Calculations on monoclinic MoN2WZr (010) in Cc, no. 9 (t_film = 5.2 Å) with r2SCAN yield an average nearest-neighbor distance of 2.037 Å, a slab thickness d between the centres of the outermost atoms of 4.273 Å and a shortest interatomic distance of 1.918 Å. Calculations on a thin film exposing the (110) face of Ca4MgSr (around 8 Å in thickness, indices relative to the ordered structure's axes, outermost Ca exchanged for Ba) with PBEsol yield an average nearest-neighbor distance of 3.645 Å, a thickness between the outermost atoms of 6.514 Å and a nearest-neighbour separation between a substitutional atom and the host film of 3.463 Å.